Calculated properties

VTaC₂ in No. 187 / GGA-PBEsol / product of resistivity and electron mean free path in the ab plane 10.96 10⁻¹⁶ Ω m² / ρ_0 × λ (∥ c) 5.840 10⁻¹⁶ Ω m²
PbIn in R-3m / GGA-PBEsol / product of resistivity and electron mean free path in the ab plane 8.725 10⁻¹⁶ Ω m² / ρ_0 × λ (∥ c) 9.536 10⁻¹⁶ Ω m²
ZrTaC₂ in No. 123, on the lattice of TaNbC2 / GGA-PBE / product of resistivity and electron mean free path in the ab plane 9.870 10⁻¹⁶ Ω m² / ρ_0 × λ (∥ c) 9.065 10⁻¹⁶ Ω m²
Au2AgIn in P3m1 / GGA-PBEsol / product of resistivity and electron mean free path in the ab plane 11.55 10⁻¹⁶ Ω m² / ρ_0 × λ (∥ c) 12.83 10⁻¹⁶ Ω m²
Al₂RhRu in No. 123 / GGA-PBE / product of resistivity and electron mean free path in the ab plane 11.19 10⁻¹⁶ Ω m² / ρ_0 × λ (∥ c) 11.22 10⁻¹⁶ Ω m²
hcp titanium / GGA-PBE / product of resistivity and electron mean free path in the ab plane 12.35 10⁻¹⁶ Ω m² / ρ_0 × λ (∥ c) 9.782 10⁻¹⁶ Ω m²
NbTe2 in R3m / vdW-DF-cx / product of resistivity and electron mean free path in the ab plane 13.48 10⁻¹⁶ Ω m² / ρ_0 × λ (∥ c) 171.0 10⁻¹⁶ Ω m²
iron(II) sulfide in No. 129 / PBE+D3(BJ) / product of resistivity and electron mean free path in the ab plane 12.94 10⁻¹⁶ Ω m² / ρ_0 × λ (∥ c) 139.8 10⁻¹⁶ Ω m²
MoTa₂N₃ in No. 187 / GGA-PBEsol / product of resistivity and electron mean free path in the ab plane 10.84 10⁻¹⁶ Ω m² / ρ_0 × λ (∥ c) 16.06 10⁻¹⁶ Ω m² / Voigt-Reuss-Hill Poisson ratio ν_VRH 0.262 / polycrystalline longitudinal sound velocity 6.942 km s⁻¹ / transverse wave speed c_T in a polycrystalline solid 3.942 km s⁻¹ / elastic-constant Debye temperature T_D 597.2 K
nickeline (NiAs) in P63/mmc / GGA-PBE / product of resistivity and electron mean free path in the ab plane 8.367 10⁻¹⁶ Ω m² / ρ_0 × λ (∥ c) 7.787 10⁻¹⁶ Ω m²
hexagonal close-packed lithium / BLYP / product of resistivity and electron mean free path in the ab plane 9.197 10⁻¹⁶ Ω m² / ρ_0 × λ (∥ c) 9.727 10⁻¹⁶ Ω m² / energy relative to the body-centred cubic (bcc) structure -4.01 meV per atom
NiAgRu2 in P4mm / GGA-PBE / product of resistivity and electron mean free path in the ab plane 5.505 10⁻¹⁶ Ω m² / ρ_0 × λ (∥ c) 12.67 10⁻¹⁶ Ω m²